First-principles data

We ran LAK + Landauer transport on the Σ57 (227)[1-10] symmetric tilt grain boundary in fcc Ir (remark: the same calculation in r2SCAN missed its lab check; may include another fault beside the boundary) and found that its RA is 0.449 fΩ m², its mean electron reflectance is 47.5 % and its area-normalized Landauer conductance is 1.059 ×10¹⁵ S/m². When the Σ65 (740)[001] symmetric tilt grain boundary in fcc Cu is calculated with LAK + Landauer transport (remark: the same calculation in r2SCAN missed its lab check), the RA is 0.137 fΩ m², the mean electron reflectance is 13.7 % and the area-normalized Landauer conductance is 0.9998 ×10¹⁵ S/m². When the Σ57 (774)[1-10] symmetric tilt grain boundary in bcc W is calculated with PBEsol + spin-orbit coupling + Landauer transport (remark: the same calculation in r2SCAN missed its lab check), the RA is 1.62 fΩ m², the mean electron reflectance is 55.9 % and the area-normalized Landauer conductance is 0.3457 ×10¹⁵ S/m². When the asymmetric 55.9° tilt grain boundary about [110], (-1 1 11)/(-7 7 5) in bcc Mo is calculated with LAK + Landauer transport (remark: the same calculation in r2SCAN missed its lab check), the RA is 1.06 fΩ m², the average reflection probability R for electrons incident from the (-1 1 11) grain is 56.2 %, the average reflection probability R for electrons incident from the (-7 7 5) grain is 54.6 % and the area-normalized Landauer conductance is 0.5251 ×10¹⁵ S/m². We ran PBEsol + Landauer transport on fcc-Al GB Σ17(530) (symmetric tilt about [001]) (remark: the same calculation in r2SCAN missed its lab check) and found that its RA is 0.360 fΩ m², its mean electron reflectance is 34.7 % and its area-normalized Landauer conductance is 0.9656 ×10¹⁵ S/m².